First-principles data

When KLa2FeO6 [R-3] is calculated with AM05, the largest spin moment on one atom is 2.364 μB.
We ran LAK on cubic CsCuF6Fr2 [Fm-3m, no. 225] (at the lattice parameters of Fr2CsAgF6) and found that its largest spin moment on one atom is 1.188 μB.
We ran r2SCAN+SOC on rhombohedral CaNi4O8 [R-3m, no. 166] and found that its largest spin moment on one atom is 1.647 μB and its largest orbital moment on one atom, in size is 0.076 μB.
We ran PBE0 on rhombohedral Ag2CeCl6Cs [R3, no. 146] and found that its largest spin moment on one atom is 0.981 μB.
We ran PBEsol+SOC on rhombohedral F6FeLi [R-3, no. 148] and found that its largest spin moment on one atom is 2.256 μB and its largest orbital moment on one atom, in size is 0.008 μB.
When GdSF [P4/nmm] is calculated with B3LYP, the largest spin moment on one atom is 6.855 μB.
When triclinic As2CdCuHgO8 [P1, no. 1] is calculated with B3LYP, the largest spin moment on one atom is 0.711 μB.
We ran r2SCAN on trigonal BaCo2F6 [P-31m, no. 162] (under uniaxial strain of +2.4% in the [11-20] direction, other dimensions fixed) and found that its largest spin moment on one atom is 2.704 μB, its energy relative to the unstrained cell is 2.631 meV/atom and its uniaxial stress, positive in tension is 2.241 GPa.
When rhombohedral BaF6Ru [R-3m, no. 166] is calculated with r2SCAN, the largest spin moment on one atom is 1.337 μB.
When cubic AsNiSc [F-43m, no. 216] (at the lattice parameters of ScPdAs) is calculated with LDA (VWN), the largest spin moment on one atom is 0.000 μB.
We ran HISS on rhombohedral BiMn2O6Y [R3, no. 146] and found that its largest spin moment on one atom is 4.330 μB.
We ran HSEsol on cubic NiS2 [Pa-3, no. 205] (at the lattice parameters of AgS2) and found that its largest spin moment on one atom is 1.606 μB. Experimentally, unstrained NiS2 (phase not stated) has an ordered moment of 1.17 μB (for Ni, composite of 1.0 and 0.6 muB components, below weak-ferromagnetic transition, non-unique structure, neutron diffraction).
When alpha-O (under an applied pressure of 4.5 GPa) is calculated with Hartree-Fock, the largest spin moment on one atom is 0.729 μB.
When monoclinic CrO6Pb2Sb [C2/m, no. 12] is calculated with optPBE-vdW, the largest spin moment on one atom is 2.741 μB.
When trigonal Ba2CoO2Se2Zn [P3m1, no. 156] is calculated with optB88-vdW+U (remark: not the ground state), the largest spin moment on one atom is 2.553 μB.
When tetragonal Al2MnTe4 [I-42m, no. 121] (shear strain of +2.25% between the [001] and [110] directions) is calculated with LDA, the largest spin moment on one atom is 4.038 μB.
When NiAgC4N4 [Cmcm] is calculated with PBEsol+SOC, the largest spin moment on one atom is 0.000 μB.
We ran r2SCAN on Fr2MoCuI6 [Fm-3m] (at 1 GPa) (remark: not the ground state) and found that its largest spin moment on one atom is 2.571 μB.
When hexagonal S2Te2TiW [P-6m2, no. 187] is calculated with SCAN, the largest spin moment on one atom is 0.146 μB.
We ran HSE06 on rhombohedral AlO3Ti [R-3, no. 148] (under biaxial strain of +1% in the (0001) plane, other dimensions fixed) (remark: doubtful: the cells may be in different spin or electronic states, so their differences needn't come from the stated change) and found that its largest spin moment on one atom is 0.862 μB.
We ran TASK on monoclinic Ba2CuNiO4 [C2/m, no. 12] and found that its largest spin moment on one atom is 0.521 μB.
We ran r2SCAN on tetragonal CsMnO4Rb2 [I-4, no. 82] (at the lattice parameters of CsRb2ReO4) and found that its largest spin moment on one atom is 1.563 μB.
When hexagonal CN2Ni [P-6m2, no. 187] is calculated with r2SCAN, the largest spin moment on one atom is 1.547 μB.
When rhombohedral Br6Li2Ru [R-3, no. 148] is calculated with PBEsol, the largest spin moment on one atom is 1.427 μB.